Ge$_{3}$MoN$_{3}$ (P$\bar{1}$, triclinic) by DFT-r2SCAN => volume per atom 13.8 Å³/atom
LiScVO$_{4}$ (Cmcm, orthorhombic) by DFT-r2SCAN => bulk modulus B 125 GPa
NaSrNbVO$_{6}$ (Fdd2, orthorhombic), (210) facet by DFT-PBEsol => surface energy σ 0.92 J m⁻²
InTaF$_{8}$ (P321, trigonal) by r2SCAN+rVV10 => calculated density 5.62 g/cm^3, ΔE vs. competing phases 2 meV per atom, atomisation energy per atom 5.03 eV per atom
Sr$_{3}$Fe$_{2}$CoZn$_{3}$As$_{6}$ (Pmmn, orthorhombic) by DFT-r2SCAN => E$_{form}$ -0.68 eV per atom
TeO$_{3}$ (Fddd, orthorhombic) by DFT-r2SCAN => bulk modulus B 69 GPa
Cs$_{3}$PdO$_{2}$ (P4$_{2}$/mnm, tetragonal) by DFT-r2SCAN => E$_{form}$ -1.00 eV per atom
Pd$_{2}$TiO$_{4}$ (P2/m, monoclinic) by DFT-HSE06 => calculated minimum direct band gap 1.10 eV, bandgap calculated with spin–orbit coupling (SOC) 1.10 eV, calculated density 6.74 g/cm^3, ΔE vs. competing phases 56 meV per atom